Q: What does r2SCAN give for hexagonal TiBeB in P6₃/mmc, No. 194?
A: The heat of formation is -0.59 eV per atom.

Experimentally, SnS2 (CdI2 type, P-3m1) has a formation enthalpy of -148 kJ/mol.
Task: estimate the r2SCAN+rVV10 result for 4H-SnS₂.
Answer: heat of formation -0.52 eV per atom

Task: estimate the r2SCAN+U result for monoclinic NaFe₂O₃ in P2, No. 3.
Answer: heat of formation -1.65 eV per atom

Task: estimate the r2SCAN result for cubic U₄O₇ in P-43m, No. 215.
Answer: heat of formation -3.46 eV per atom

Task: estimate the r2SCAN result for FeRhAs in Pnma.
Answer: heat of formation -0.20 eV per atom

Q: What does r2SCAN+U give for cubic Ba₂NiUO₆ in Fm-3m, No. 225?
A: The heat of formation is -3.03 eV per atom.

Q: What does r2SCAN give for Mg3VO4 in R-3m?
A: The heat of formation is -2.79 eV per atom.

Task: estimate the r2SCAN+D3 result for triclinic C₂H₃N₂S₂ in P1, No. 1.
Answer: heat of formation 0.07 eV per atom

Task: estimate the PBE result for tetragonal BaMg₂Sn₂ in P4/nmm, No. 129.
Answer: heat of formation -0.49 eV per atom

Q: What does r2SCAN+rVV10 give for NaLuSi2O4(OH)4 in C2?
A: The heat of formation is -2.36 eV per atom.

Task: estimate the r2SCAN+U+rVV10 result for monoclinic V₂O₃(OH)₂ in C2/m, No. 12.
Answer: heat of formation -1.97 eV per atom

Q: What does PBE give for hexagonal Na₂Ca₃Bi₃ in P6₃/mcm, No. 193?
A: The heat of formation is -0.66 eV per atom.